Crystal; System; Functional; Remark; Result
OH on bare beta-Si3N4(10-10); undissociated, 0.76 molecules/nm²; HSE06-D3//r²SCAN+rVV10; not checked against measurements; binding energy to the surface (negative if bound) -5.17 eV
Ti(CH3CH(CH3)O)4 adsorbed on Si-terminated C54-TiSi2(111) precovered with 3.3 N(CH3)2 per nm²; surface cell area 1.82 nm²; RPBE//rev-vdW-DF2; the same calculation in rev-vdW-DF2 missed its lab check on clean surfaces; ΔE_ads (negative for stable adsorption) 0.45 eV
(CH3)2NNH2 adsorbed on a Ru(0001) slab already carrying 3.1 Me-amd per nm²; 1.59 nm² cell, Me-amd: N,N'-dimethylacetamidinate; optB88-vdW//rev-vdW-DF2; the same calculation in rev-vdW-DF2 missed its lab check on clean surfaces; ΔE_ads (negative for stable adsorption) -0.43 eV
SiH2Cl2/IrSi(011) (b < a < c setting, Si-terminated) with 8.9 Cl/nm² preadsorbed; surface cell area 1.57 nm²; r²SCAN+rVV10//rev-vdW-DF2; the same calculation in rev-vdW-DF2 missed its lab check on clean surfaces; ΔE_ads (negative for stable adsorption) -0.38 eV
Ir(MeCp)(cod) adsorbed on Ir(100); cod: 1,5-cyclooctadiene; rev-vdW-DF2; this method missed its lab check; "ΔE_ads (negative for stable adsorption) -1.70 eV; formation energy E_f with respect to solid iridium and gaseous CH4 and H2 13.09 eV"
ScCp3 adsorbed on Al/Sc-terminated Al3Sc(111) precovered with 3.4 C2H5 per nm²; 2.03 nm² cell; optB88-vdW//rev-vdW-DF2; "the same calculation in rev-vdW-DF2 missed its lab check on clean surfaces; the layer rearranges into a higher form than its reference, and a lower one may exist"; "ΔE_ads (negative for stable adsorption) -1.14 eV; ΔΔE_ads vs. clean surface (positive = weaker binding) 0.37 eV"
HfI4 adsorbed on Hf/N-terminated HfN(100); -; rev-vdW-DF2; this method missed its lab check; "ΔE_ads (negative for stable adsorption) -4.80 eV; formation energy E_f with respect to solid hafnium and gaseous HI and H2 -9.77 eV"
clean monoclinic HfO2(001) substrate after NO adsorption; undissociated, 0.95 molecules/nm²; rev-vdW-DF2//r²SCAN+rVV10; "not checked against measurements; the surface is metastable, as it has a lower form; a bond of the surface opens"; binding energy to the surface (negative if bound) -0.95 eV